DFT results

Al6La4O24SiSr4W (R3); r2SCAN meta-GGA; net magnetization 0.00 μB per atom
In2NiRh (P4/mmm); r2SCAN+rVV10; net magnetization 0.00 μB per atom
ordered CdAs0.5P0.5 (P21/c); r2SCAN+rVV10; net magnetization 0.00 μB per atom
Au2Na2Zn (I4/mmm); r2SCAN meta-GGA; net magnetization 0.00 μB per atom
CaPb2SnTe4 (R-3m); HSE06 hybrid DFT; net magnetization 0.00 μB per atom
As2CdGe (Pna21); r2SCAN+rVV10; net magnetization 0.00 μB per atom
MgN2Ta (R-3m); r2SCAN meta-GGA; net magnetization 0.00 μB per atom
witherite (BaCO3); HSE06 hybrid DFT; net magnetization 0.00 μB per atom
P3PaSr2 (C2/m); r2SCAN+rVV10; net magnetization 0.00 μB per atom
RhTe2 (P-3m1); DFT-LDA; net magnetization 0.00 μB per atom
zircon-type CeO4V; r2SCAN+U; net magnetization 0.00 μB per atom
(OF2)(PF5) (Amm2); r2SCAN+rVV10; net magnetization 0.00 μB per atom
Mn4N5Ni (R-3m); r2SCAN meta-GGA; net magnetization 0.00 μB per atom
Mo3Se4Te2 (Cm); r2SCAN+rVV10; net magnetization 0.00 μB per atom
Cu3GaZn2 (P3m1); r2SCAN meta-GGA; net magnetization 0.00 μB per atom
BBiCu2S4 (P3121); r2SCAN meta-GGA; net magnetization 0.00 μB per atom